Simulation summary

| compound | symmetry | theory | enthalpy of formation [eV atom⁻¹] | experiment |
|---|---|---|---|---|
| cubic perovskite Cl3CsSn | - | r2SCAN+D3 | -1.69 | - |
| orthorhombic BaHgS2 | Pmc21 | rVV10 | -1.25 | - |
| monoclinic FePS3 | C2/m | r2SCANh | -0.51 | - |
| B1 CZr | - | r²SCAN | -1.00 | formation enthalpy -196.65 kJ/mol (298 K) |